Calculated properties

Formula	Case	Theory	Normal-component kinetic energy of the leaving fragment at 231.02 fs [eV]
initially bare monoclinic HfO2(-111), then modified (O replaced by 2 F: 1.5 per nm²)	recoil ejection of HfF from the surface, kick along the outward normal to the group HfF as a whole with ligands that it shared with its neighbours, which has 6 Hf-O and 1 F-Hf bonds to the surface and whose Hf lies 1.93 Å below the highest atom, 1.31 nm² cell at 0 K, one trajectory after a recoil of 25.41 eV, the departing fragment being the kicked atoms with any ligands that hung on them, less any that have broken away	r²SCAN molecular dynamics	3.99